Simulation summary

Al(CH3)2Cl/RuAl(110) with mixed Al/Ru termination by detailed balance with unit sticking on RPBE//rev-vdW-DF2 (remark: the same calculation in rev-vdW-DF2 missed its lab check on binding energies; some starts fell apart, so it may be short-lived) -> common logarithm of the desorption rate coefficient k_des in s⁻¹ at 200 °C 9.5, common logarithm of the desorption rate coefficient k_des in s⁻¹ at 300 °C 10.9, common logarithm of the desorption rate coefficient k_des in s⁻¹ at 400 °C 11.9
NiI2 adspecies on the Al termination of NiAl(100) by detailed balance with unit sticking on optB88-vdW//rev-vdW-DF2 (remark: the same calculation in rev-vdW-DF2 missed its lab check on binding energies) -> common logarithm of the desorption rate coefficient k_des in s⁻¹ at 200 °C -40.0, common logarithm of the desorption rate coefficient k_des in s⁻¹ at 300 °C -30.1, common logarithm of the desorption rate coefficient k_des in s⁻¹ at 400 °C -23.1